Simulation summary

| Compound | Symmetry | Theory | Result |
|---|---|---|---|
| monoclinic lutetium niobium oxide (LuNbO4) | C2/m | r2SCAN shifted to the HSE06 gap | refractive index at 589 nm (at 29° from a) 1.97; refractive index at 589 nm (along b) 2.03; refractive index at 589 nm (at 46° from c) 2.03 |
| tetragonal zirconium palladium antimonide (Zr2PdSb3) | P-4m2 | r²SCAN | absorption of a small sphere in water (400 to 700 nm) 14 μm²/μm³; absorption of a small sphere in water (700 to 1350 nm) 5.4 μm²/μm³ |
| monoclinic K2RuCl2F4 | C2/m | r²SCAN | nearest neighbours (Ru–F) 1.92 Å; nearest neighbours (Ru–Cl) 2.35 Å; nearest neighbours (K–F) 2.65 Å |
| hexagonal scandium vanadium boride (ScV3B8) | P6/mmm | r²SCAN | nearest neighbours (B–B) 1.74 Å; nearest neighbours (V–B) 2.28 Å; nearest neighbours (Sc–B) 2.49 Å |